Al3Ni2 (P-3m1), germanium diffusion via vacancies, on Al's site, paired with a vacancy of Al
functional: RPBE on r2SCAN geometries
remark: the same calculation in r2SCAN missed its lab check; an upper bound
activation energy of diffusion at a fixed vacancy concentration: 0.62 eV

RuAl (Pm-3m), Au migration by the vacancy mechanism, starting from Au on Al's site and a vacancy of Al, whose lowest pair has Au moved to Ru's site
functional: optB86b-vdW on r2SCAN geometries
remark: the same calculation in r2SCAN missed its lab check; a structure wasn't relaxed in its final electronic state; the lowest pair isn't fully relaxed; a lower, disordered structure isn't counted; an upper bound; the vacancy wasn't relaxed in its final electronic state
activation energy of diffusion at a fixed vacancy concentration: 2.89 eV

AlRh (Pm-3m), tin diffusion via vacancies, on Al's site, paired with a vacancy of Al
functional: PBEsol on r2SCAN geometries
remark: the same calculation in r2SCAN missed its lab check
activation energy of diffusion at a fixed vacancy concentration: 1.84 eV

Ni3Si (Pm-3m), Rh migration by the vacancy mechanism, on Ni's site, paired with a vacancy of Ni
functional: DFT (r2SCAN)
remark: this method missed its lab check; an upper bound
activation energy of diffusion at a fixed vacancy concentration: 1.07 eV

HfC (Fm-3m), calcium diffusion via vacancies, on Hf's site, paired with a vacancy of Hf
functional: RPBE on r2SCAN geometries
remark: the same calculation in r2SCAN missed its lab check; an upper bound; a lower path may be missing
activation energy of diffusion at a fixed vacancy concentration: 3.42 eV

Ti2N (P42/mnm), Zn migration by the vacancy mechanism, on Ti's site, paired with a vacancy of Ti
functional: optB86b-vdW on r2SCAN geometries
remark: the same calculation in r2SCAN missed its lab check
activation energy of diffusion at a fixed vacancy concentration: 1.83 eV

TiN (Fm-3m), iridium diffusion via vacancies, on Ti's site, paired with a vacancy of Ti
functional: optB86b-vdW on r2SCAN geometries
remark: the same calculation in r2SCAN missed its lab check
activation energy of diffusion at a fixed vacancy concentration: 3.39 eV

RuSi (Pm-3m), Sb migration by the vacancy mechanism, starting from Sb on Ru's site and a vacancy of Ru, whose lowest pair has Sb moved to Si's site
functional: DFT (r2SCAN)
remark: this method missed its lab check; may not be converged with the cell's size; an upper bound
activation energy of diffusion at a fixed vacancy concentration: 2.46 eV

MoN (Pnma), bismuth diffusion via vacancies, on Mo's site, paired with a vacancy of Mo, axes b < c < a
functional: RPBE on r2SCAN geometries
remark: the same calculation in r2SCAN missed its lab check; the perfect host can distort, which makes this less sure; a structure wasn't relaxed in its final electronic state
activation energy of diffusion at a fixed vacancy concentration: 1.82 eV

TiSi2 (Cmcm), aluminum diffusion via vacancies, on Si's site, paired with a vacancy of Si, axes a < c < b
functional: PBEsol on r2SCAN geometries
remark: the same calculation in r2SCAN missed its lab check
activation energy of diffusion at a fixed vacancy concentration: 0.68 eV

HfB2 (P6/mmm), iron diffusion via vacancies, on Hf's site, paired with a vacancy of Hf
functional: DFT (r2SCAN)
remark: this method missed its lab check; may not be converged with the cell's size; an upper bound
activation energy of diffusion at a fixed vacancy concentration: 5.15 eV

RhSi (Pnma), gold diffusion via vacancies, on Si's site, paired with a vacancy of Si, axes b < a < c
functional: PBEsol on r2SCAN geometries
remark: the same calculation in r2SCAN missed its lab check
activation energy of diffusion at a fixed vacancy concentration: 0.33 eV